[PBEsol on HSE06 geometries] SiO2 on the polar faces of GaN, Ga dangling bond (backed by three N) with Si in place of the Ga (charge +2; 1.3 Å into the GaN from the interface at the Ga face (0001) of GaN; nearest its centre are Si at 0.0 Å, N at 1.7 Å and N at 1.7 Å) in a stack (remark: atoms' shifts narrowly missed their lab check; one small model of the interface): defect-induced Ga 2p core-level binding energy shift (initial-state approximation, mean of 3 atoms at 3.2 Å from the defect centre, higher-valued of 2 groups there) = 1.13 eV, initial-state ΔBE(Ga 2p) due to the defect (single atom, lower ΔBE of 2 site types 3.3 Å from defect center) = 1.06 eV, defect-induced initial-state Ga 2p binding-energy shift for one atom 3.3 Å from the defect center (higher-valued of 2 site types at that distance) = 1.25 eV, defect-induced initial-state O 1s CLS of a single atom at 3.5 Å from the centre of the defect = 1.23 eV, defect-induced initial-state N 1s CLS of a single atom at 3.6 Å from the centre of the defect = 0.84 eV, defect-induced initial-state O 1s CLS of a single atom at 3.7 Å from the centre of the defect = 0.92 eV